DFT results

We ran r²SCAN on the (011) surface of MgRh3 (space group Imm2) (ending in Rh over Mg) and found that its E_vac − EF is 4.4 eV. When the (10-10) surface plane of hexagonal SrGaAl intermetallic (space group P-6m2) (terminated by Al over Ga) is calculated with r²SCAN, the E_vac − EF is 3.8 eV. When the (100) surface plane of monoclinic Zr2TiPd4As4 (zirconium titanium palladium arsenide) (space group Pm) (terminated by Ti over Pd) is calculated with r²SCAN, the E_vac − EF is 3.4 eV. We ran r²SCAN on the (110) surface plane of cubic Nb3Bi intermetallic (space group Pm-3n) (terminated by a half layer of Bi over Nb) and found that its E_vac − EF is 4.2 eV. When the (0001) surface plane of rhombohedral Ca2Pd3Ge (calcium palladium germanide) (space group R-3m) (terminated by Ge over Ca) is calculated with r²SCAN, the E_vac − EF is 3.2 eV. When the (20-1) surface plane of monoclinic CrTi2Se6 (chromium titanium selenide) (space group C2/m) (terminated by 3 Se over CrTi2) is calculated with r2SCAN+rVV10, the E_vac − EF is 6.0 eV. We ran r²SCAN on the (10-11) surface plane of hexagonal scandium monosulfide (space group P63/mmc) (terminated by a half layer of S over S and Sc) and found that its E_vac − EF is 3.7 eV. We ran r²SCAN on the (101) surface plane of tetragonal ZrGa intermetallic (space group I41/amd) (terminated by Zr over Ga and Zr) and found that its E_vac − EF is 3.4 eV. We ran r²SCAN on the (111) surface of Y4RhAl (space group F-43m) (ending in 3 Y over RhAl3) and found that its E_vac − EF is 3.3 eV. We ran r²SCAN on the (101) surface plane of tetragonal Y5Al2Sb (yttrium aluminum antimonide) (space group I4/mcm) (terminated by Y over Al) and found that its E_vac − EF is 3.0 eV. When the (102) surface plane of tetragonal ordered Cu2Cd0.5Zn0.5SnS4 (space group P-42m) (terminated by Cu2CdSnS4 over S) is calculated with r²SCAN, the E_vac − EF is 5.4 eV. When the (211) surface plane of anti-Th3P4-type Pr4Bi3 (terminated by Pr over Bi) is calculated with r2SCAN+rVV10, the E_vac − EF is 2.4 eV. When the (10-11) surface of Zr3Al3C5 (space group P63/mmc) (ending in C over Zr) is calculated with r²SCAN, the E_vac − EF is 3.7 eV. We ran r²SCAN on the (010) surface plane of orthorhombic Ti3InN (titanium indium nitride) (space group Cmmm) (terminated by a half layer of In over 2 Ti) and found that its E_vac − EF is 4.3 eV. When the (110) surface plane of tetragonal Pt8Al21 intermetallic (space group I41/a) (terminated by Al over Pt, Al, 2 Al (out of 3 Al) and Pt) is calculated with r²SCAN, the E_vac − EF is 4.2 eV. When the (100) surface plane of tetragonal YScIr2 intermetallic (space group P4/mmm) (terminated by 2 Ir over YSc) is calculated with r²SCAN, the E_vac − EF is 4.4 eV.